ZnTaO₃ (#2) by DFT-HSE06 -> calculated minimum vertical gap between the valence and conduction bands 2.95 eV, calculated band gap with SOC 2.67 eV
spinel Lu₂MgS₄ by DFT-HSE06 -> calculated minimum vertical gap between the valence and conduction bands 2.86 eV
RbInO (#12) by DFT-HSE06 -> calculated minimum vertical gap between the valence and conduction bands 1.71 eV
Ho₄Te₃S₄ (#12) by DFT-HSE06 (remark: 4f levels left out) -> calculated minimum vertical gap between the valence and conduction bands 2.06 eV
YInSe₃ (#160) by DFT-HSE06 -> calculated minimum vertical gap between the valence and conduction bands 1.49 eV, calculated band gap with SOC 1.34 eV
defect chalcopyrite CdAl₂Te₄ (#82) by HSE06+D3 -> calculated minimum vertical gap between the valence and conduction bands 2.66 eV, calculated band gap with SOC 2.17 eV, ρ_calc 5.23 g cm⁻³, E_compound − E_competing phases -25 meV per atom [expt.: density = 5.1 g/cm³ (defect chalcopyrite (uncertain))]
GdB₂O₄(OH) (#4) by DFT-HSE06 -> calculated minimum vertical gap between the valence and conduction bands 6.82 eV
ZnSb2O4 (P42/mbc) by DFT-HSE06 -> calculated minimum vertical gap between the valence and conduction bands 3.66 eV, calculated band gap with SOC 3.62 eV